Calculated properties

* C-type scandium oxide, Al_Sc-N_O, charge 0, C1 symmetry: PBEsol at r2SCAN's lattice bond length N-Al (at the defect) 1.977 Å, mean distance from Al to 4 O neighbours (for the defect's Al) 1.987 Å
* A-lanthanum oxide, Al_La-N_O, charge -1, at a 4-fold site of O, C1 but nearly Cs symmetry: HSE06 at r2SCAN's lattice bond length N-Al (at the defect) 1.861 Å, mean distance from Al to 3 O neighbours (for the defect's Al) 1.826 Å